Simulation summary

[DFT-r2SCAN] MnFeSi2(110) surface [P2_1, No. 4]: specific surface energy = 1.8 J m-2
[DFT-r2SCAN] wurtsalt ZnZrN2 [P3m1, No. 156]: volume per atom = 12 Å³ per atom
[r²SCANh] Zn16Se15Br [Cm, No. 8]: volume per atom = 23 Å³ per atom
[DFT-r2SCAN] Sr6Cu3N5 [P4_2mc, No. 105], interstitial Co atom (remark: with one Cu atom pushed out of its site, may include the filling of a band, with the framework broken): binding energy of a single interstitial Co atom = -1.73 eV